Calculated properties

ferroelectric lithium tantalate, Fᵢ center, at the chemical-potential limit giving the lowest formation energy, Δμ(F) = -3.04 eV (elemental reference); r2SCAN with HSE06 band edges (remark: a lower state may be missing; the guest may have taken a host atom's site; not checked against measurements); defect formation energy of the +3 charge state for EF at the valence band edge: -2.14 eV; defect formation energy of the +2 charge state for EF at the valence band edge: -0.91 eV; defect formation energy of the +1 charge state for EF at the valence band edge: 0.58 eV
alpha-aluminum fluoride (space group R3̄c, No. 167), Sb_Al center, chemical potentials referenced to the elemental phases; HSE (remark: not checked against measurements); defect formation energy of the -3 charge state for EF at the valence band edge: 36.46 eV
gallium phosphide, W_Ga center, optimal growth conditions for doping, W at -0.43 eV and Ga at -0.64 eV on a chemical-potential scale where the pure elements are 0; r2SCAN with HSE06 band edges (remark: not checked against measurements); defect formation energy of the -3 charge state for EF at the valence band edge: 9.45 eV; formation energy (EF = Eg/2): 2.82 eV
2H-WSe2 (space group P63/mmc), Bi on W's site, with the pure elements as reservoirs; HSE (remark: a hybrid suits this metal reservoir poorly; not checked against measurements); defect formation energy of the -2 charge state for EF at the valence band edge: 7.07 eV
4H-silicon carbide, Gd_Si center, Wyckoff site 2a, coordination number 4 with C ligands, mean distance 1.88 Å, optimal growth conditions for this dopant, elemental-referenced chemical potentials -1.19 eV (Gd) and -0.59 eV (Si); r2SCAN with HSE06 band edges (remark: not converged with the cell's size; the guest's 4f shell is frozen; not checked against measurements); defect formation energy of the +1 charge state for EF at the valence band edge: 4.57 eV; defect formation energy of the 0 charge state for EF at the valence band edge: 5.08 eV; defect formation energy of the -1 charge state for EF at the valence band edge: 6.09 eV; formation energy (EF = Eg/2): 4.52 eV
boron carbide (space group Cm, No. 8), Moᵢ center, at the chemical-potential limit giving the lowest formation energy, Δμ(Mo) = -1.03 eV (elemental reference); r2SCAN with HSE06 band edges (remark: a lower state may be missing; an unsure finite-size correction; not checked against measurements); defect formation energy of the +3 charge state for EF at the valence band edge: 5.43 eV; defect formation energy of the +2 charge state for EF at the valence band edge: 5.07 eV; defect formation energy of the -4 charge state for EF at the valence band edge: 22.05 eV
ordered Hf₀.₅Zr₀.₅O₂ (space group Cmmm, No. 65), Asᵢ center, at the chemical-potential limit giving the lowest formation energy, Δμ(As) = 0 eV (elemental reference); r2SCAN with HSE06 band edges (remark: a lower state may be missing; not checked against measurements); defect formation energy of the -4 charge state for EF at the valence band edge: 21.38 eV; defect formation energy of the -5 charge state for EF at the valence band edge: 26.29 eV
tetragonal barium titanate, In_Ti center, optimal growth conditions for doping, In at -2.98 eV and Ti at -8.88 eV on a chemical-potential scale where the pure elements are 0; r2SCAN with HSE06 band edges (remark: the perfect host is probably unstable at 0 K; not checked against measurements); defect formation energy of the -1 charge state for EF at the valence band edge: 1.33 eV; formation energy (EF = Eg/2): -0.32 eV